Computed values

polar orthorhombic hafnium dioxide (space group Pca21, orthorhombic), complex formed by a Sc atom occupying a Hf lattice site and a N atom occupying an O lattice site (Sc_{Hf}–N_{O}), charge +3, spin 1/2, on the O site with 3 Hf at a mean 2.10 Å, about C1 symmetry, nucleus: O with 1 N at 1.34 Å, 1 Sc at 2.14 Å and 2 Hf at 2.36 to 2.81 Å, 1.34 Å from the atom with the most spin | PBEsol on HSE06 geometries (remark: the electron may be partly the host's own) | a_iso(¹⁷O) -8.61 MHz | anisotropic part b of the ¹⁷O hyperfine interaction (A∥ = a_iso + 2b) -33.4 MHz | ¹⁷O quadrupole coupling constant -11.2 MHz | spin-up minus spin-down electron count in the atom's Voronoi cell 0.194 electrons
corundum (aluminium oxide), complex formed by a Hf atom occupying an Al lattice site and a C atom occupying an O lattice site (Hf_{Al}–C_{O}), charge 0, spin 1/2, about C1 symmetry, nucleus: O with 4 Al at 1.85 to 2.01 Å, 2.67 Å from the atom with the most spin | HSE06 | a_iso(¹⁷O) -12.8 MHz | anisotropic part b of the ¹⁷O hyperfine interaction (A∥ = a_iso + 2b) -5.03 MHz | ¹⁷O quadrupole coupling constant 2.85 MHz | η_EFG 0.43 | spin-up minus spin-down electron count in the atom's Voronoi cell 0.030 electrons | s-orbital spin population in the atom's PAW sphere 0.002 electrons